Simulation summary

h-BN (P63/mmc), C on N's site next to Si on B's site, at the measured lattice, charge +1, spin 1/2, about Cs symmetry, nucleus: N with 2 B at 1.44 to 1.45 Å and 1 Si at 1.67 Å, 2.76 Å from the atom with the most spin, mean of 2 alike / DD-PBE0 on HSE06 geometries / isotropic hyperfine parameter A_iso of ¹⁴N: 1.94 MHz / dipolar hyperfine coupling T of ¹⁴N (A∥ = A_iso + 2T): 1.08 MHz / ¹⁴N nuclear quadrupole coupling constant: -1.33 MHz / local spin population from Voronoi analysis: 0.016 electrons
clean Mo(110) + 28.6 H/nm², recoil ejection of MoH2 from the surface, kick along the outward surface normal applied to MoH2 as a unit, 6 Mo-Mo and 5 Mo-H surface bonds, Mo 1.59 Å beneath the topmost atom, 0.84 nm² supercell, T = 0 K / DFT-r2SCAN (remark: this method missed its lab check on differences between elements' cohesive energies) / energy required to fully detach neutral MoH2 without re-optimisation of either fragment: 7.22 eV
near-interface V_Ga at HfO2/GaN(0001), GaN side of interface 1, the Ga-face (0001) of GaN facing HfO2, 6.1 Å in, 4 N neighbours / DFT-HSE06 (remark: one site in one model; shallow levels aren't counted; the defect moves or rebonds away from this site) / equilibrium charge state with EF = E_VBM of GaN: 4 e / q(EF = E_CBM), GaN: -3 e
m-hafnium oxide, hafnium vacancy complexed with a tungsten-on-hafnium substitution, spin-polarized, total moment 1 μB at charge state +1 and 0 μB at charge state 0, not the lowest-energy structure but a metastable one at charge state 0 / HISS (remark: one charge is never the lowest (negative U)) / configuration coordinate displacement ΔQ for the +1/0 transition: 3.59 amu^½ Å / peak atomic displacement for the +1/0 charge-state pair: 0.16 angstrom
beta-Ga2O3 (C2/m), Re on Ga's site, charge +2, spin 1, on the Ga site with 6 O at a mean 2.00 Å, about C1 symmetry, nucleus: Ga with 6 O at 1.90 to 2.19 Å, 3.18 Å from the atom with the most spin / DFT-HSE06 (remark: the isotropic part lacks core polarization) / isotropic hf interaction constant a of ⁶⁹Ga: 44.9 MHz / b(⁶⁹Ga) (axial hf term, A∥ = a + 2b): 1.65 MHz
single Mg atom adsorbed on monolayer 1T-PtSe2 / DFT-PBEsol (remark: the same calculation in r2SCAN+rVV10 missed its lab check on metal adatoms) / Ead, free-atom reference (negative for exothermic adsorption): -0.959 eV
p(2×2) buckled-dimer model of the bare Si0.5Ge0.5(100) surface, one impact of a neutral 35 eV Ar atom, normal impact, in-plane distance from the aim point 0.80 Å for outermost-layer Ge and 1.81 Å for Ge at depth 1.5 Å, sample at 0 K, depths referenced to the topmost host atom, negative outward / r2SCAN molecular dynamics (remark: one trajectory, not a mean) / kinetic energy of the projectile at t = 1 fs: 34.99 eV / kinetic energy of the projectile at t = 6 fs: 34.86 eV / kinetic energy of the projectile at t = 11 fs: 34.13 eV / kinetic energy of the projectile at t = 16.2 fs: 31.11 eV / kinetic energy of the projectile at t = 21.8 fs: 19.58 eV / kinetic energy of the projectile at t = 23.1 fs: 15.66 eV
ordered AlSb0.5As0.5 (P-4m2), zinc-on-aluminum substitution, chemically ordered alloy / DFT-HSE06 / shortest Zn–As bond length, q = 0: 2.47 angstrom / off-center displacement of Zn (charge state 0): 0.12 angstrom / shortest Zn–As bond length, q = -1: 2.50 angstrom / off-center displacement of Zn (charge state -1): 0.02 angstrom
clean Ge(001)-2×1, reaction SiHCl3(g) → SiCl3* + H* (dissociative adsorption; SiCl3 goes to the Sn atom and H to the Ge atom) at the two atoms of one dimer (bare Ge and bare Sn), 2.56 nm² cell / transition-state theory on RPBE//r2SCAN+rVV10 (remark: r2SCAN+rVV10 missed its lab check on barriers) / log10 r (r in s⁻¹ per free site), from the gas phase at 1 Torr and 300 °C: -8.3 / log10 r (r in s⁻¹ per free site), from the gas phase at 1 Torr and 400 °C: -6.9 / log10 r (r in s⁻¹ per free site), from the gas phase at 1 Torr and 500 °C: -5.8
interstitial H near the interface of amorphous Al2O3 on amorphous SiO2, 1.5 Å into the amorphous Al2O3 from interface 1, bonded to 1 O at charge +1, bonded to 2 Al at charge -1, Fermi level at the VBM of amorphous Al2O3, against H2 molecules / DFT-r2SCAN (remark: one site in one model; the H stays a proton, with its electrons on the stack's own atoms; not checked against measurements) / E_f (q = 0): 2.19 eV
ZnO (zinc oxide), rhodium-on-zinc substitution, most stable configuration of each charge state / DFT-HSE06 (remark: not checked against measurements) / lowest principal elastic dipole moment at charge +1 and EF = Ev (positive sign: defect expands the lattice): 3.2 eV / middle principal elastic dipole moment at charge +1, Fermi level at VBM (sign convention: positive expands the crystal): 9.9 eV / highest elastic dipole principal value for the defect with charge +1, Fermi level at the top of the valence band (expansion positive): 9.9 eV
cation–anion codoped Pca2₁ Hf0.5Zr0.5O2 (Sc on 3.12% of cation sites, H on 1.56% of anion sites), no applied stress, one quasirandom Zr16Hf15ScO63H supercell, lowest-energy route found for polarity inversion of 32 f.u., path unconstrained / DFT (LDA) (remark: not checked against measurements) / ferroelectric switching barrier: 53.1 meV per formula unit